First-principles data

alpha-cristobalite GeO2 in P41212, no. 92, substitutional F on the O site
functional: r2SCAN with HSE06 band edges
spectral width of the emission at T = 300 K (h⁺ capture, initial q = -1): 0.79 eV

AgZrO(AsO4) in C2/c, no. 15, (100) surface, terminated by O over O and AgZrOAs, from the bulk band edges
functional: r2SCAN
ionisation energy: 6.53 eV

ordered Hf0.5Zr0.5O2 in Pc, no. 7, pair made of substitutional Si on the Hf site and substitutional Si on the Hf site, compositionally ordered alloy
functional: HSE06
remark: some electrons of Si_Hf–Si_Hf(-2) may be the host's own; shallow levels aren't counted
lowest stable charge state: -2 e

zinc-blende Ge0.5Si0.5 in F-43m, no. 216, substitutional Ce on the Ge site, under the most favorable growth conditions for the defect
functional: r2SCAN with HSE06 band edges
formation energy (EF = Eg/2): 4.33 eV